Calculated properties

At the ωB97M-V//ωB97X-D3(BJ) level, gaseous VEt3(OH) (name: triethyl(hydroxo)vanadium) (remark: not checked against measurements) shows a vertical ionization energy of 7.25 eV, an adiabatic ionization energy of 6.90 eV, a vertical electron affinity of 0.89 eV, an adiabatic electron affinity of 1.47 eV and an anion vertical detachment energy of 1.91 eV.
At the PBE0-D3(BJ)//ωB97X-D3(BJ) level, gaseous AsCl2(hmds) (name: (bis(trimethylsilyl)amino)dichloroarsine) (remark: not checked against measurements) shows a vertical ionization energy of 8.87 eV, an adiabatic ionization energy of 8.38 eV, an adiabatic electron affinity of 1.65 eV and an anion vertical detachment energy of 3.44 eV.
At the CCSD(T)//ωB97X-D3(BJ) level, gaseous LaH(iPr)2 (name: hydridodiisopropyllanthanum) (remark: not checked against measurements) shows a vertical ionization energy of 7.13 eV, an adiabatic ionization energy of 6.46 eV, a vertical electron affinity of 0.19 eV, an adiabatic electron affinity (the anion is rearranged) of 0.46 eV and an anion vertical detachment energy (the anion is rearranged) of 0.63 eV.
At the CCSD(T)//ωB97X-D3(BJ) level, gaseous GeH3(OtBu) (name: (tert-butoxy)germane) (remark: not checked against measurements) shows a vertical ionization energy of 9.78 eV and an adiabatic ionization energy of 9.23 eV.
At the PBE0-D3(BJ)//ωB97X-D3(BJ) level, gaseous V(NCO)4 (name: tetrakis(isocyanato)vanadium) (remark: not checked against measurements) shows a vertical ionization energy of 8.84 eV, an adiabatic ionization energy of 8.46 eV, a vertical electron affinity of 3.51 eV, an adiabatic electron affinity of 4.03 eV and an anion vertical detachment energy of 4.70 eV.
At the ωB97M-V//ωB97X-D3(BJ) level, gaseous AlCl2(hmds) (name: (bis(trimethylsilyl)amido)dichloroaluminium) shows a vertical ionization energy of 9.10 eV.
According to ωB97M-V//ωB97X-D3(BJ), gaseous ScCl3(thf) (name: trichloro(tetrahydrofuran)scandium) (remark: not checked against measurements) has a vertical ionization energy of 10.77 eV, an adiabatic ionization energy of 9.81 eV, an adiabatic electron affinity of 0.59 eV and an anion vertical detachment energy of 1.35 eV.
At the CCSD(T)//ωB97X-D3(BJ) level, gaseous WOF4(AsH3) (name: (arsine)tetrafluorooxotungsten) (remark: not checked against measurements) shows a vertical ionization energy of 11.26 eV, an adiabatic ionization energy of 9.70 eV, a vertical electron affinity of 1.46 eV, an adiabatic electron affinity of 2.14 eV and an anion vertical detachment energy of 2.69 eV.
According to ωB97M-V//ωB97X-D3(BJ), gaseous Y(allyl)3 (name: tris(allyl)yttrium) (remark: not checked against measurements) has a vertical ionization energy of 7.55 eV, an adiabatic ionization energy of 7.09 eV, an adiabatic electron affinity of 0.26 eV and an anion vertical detachment energy of 0.39 eV.
According to CCSD(T)//ωB97X-D3(BJ), gaseous SiMe3(NHtBu) (name: (tert-butylamino)trimethylsilane) (remark: not checked against measurements) has a vertical ionization energy of 8.40 eV and an adiabatic ionization energy of 7.95 eV.
At the B2GP-PLYP-D3(BJ)//ωB97X-D3(BJ) level, gaseous Co(CO)2(NO)(py) (name: dicarbonyl(nitrosyl)(pyridine)cobalt) (remark: not checked against measurements; an electronic state is unsure) shows a vertical ionization energy of 7.66 eV.
According to r2SCAN-D4//ωB97X-D3(BJ), gaseous Y(NH2)(OEt)2 (name: amidodiethoxoyttrium) (remark: not checked against measurements) has a vertical ionization energy of 8.02 eV, an adiabatic ionization energy of 7.70 eV, a vertical electron affinity of 0.29 eV, an adiabatic electron affinity of 0.50 eV and an anion vertical detachment energy of 0.63 eV.